Computed values

HSE06 at r2SCAN's lattice predicts that N on O's site next to Zr on Hf's site in HfO2 (space group Pca21) (charge +3, at a 3-fold site of O, C1 symmetry) has a ⟨d(N–O)⟩ over 2 O neighbors of the defect N of 1.427 Å.
RPBE at r2SCAN's lattice gives the (Sc(Hf) + N(O)) complex in ordered Hf₀.₅Zr₀.₅O₂ (space group Pc) (polar o-phase, alternating Hf/Zr (001) layers, q = +3, 3-coordinate O site, defect point group C1) a ⟨d(N–O)⟩ over 2 O neighbors of the defect N of 1.371 Å.